{"compound": "amorphous InGaZnO4 (cooled at 3 K/ps)", "system": "In atom (neighbours O at 2.07, 2.16, 2.20 and 2.59 Å; nearest metal Zn at 3.30 Å; 2.13 Å from the defect) with the most spin in its sphere at an O vacancy holding two H (charge +1; as H2; the missing O was bonded to 1 In, 1 Ga and 1 Zn; nearest metals In at 2.1 Å, Zn at 2.4 Å, Zn at 2.9 Å, Ga at 3.0 Å and Ga at 3.2 Å)", "method": "r2SCAN", "remark": "not checked against measurements; a learned potential made the glass; it may ionize in a larger cell; this method's Ga and In couplings were 30 to 70% too small in two measured radicals; the isotropic part lacks core polarization; this form is never the stable one in HSE06", "isotropic hyperfine constant A_iso of ¹¹⁵In [MHz]": 6491, "¹¹⁵In A-tensor principal value (smallest by absolute value) [MHz]": 6410, "¹¹⁵In hyperfine interaction along the principal axis of second-strongest coupling [MHz]": 6414, "¹¹⁵In hyperfine coupling tensor principal component (largest in magnitude) [MHz]": 6648}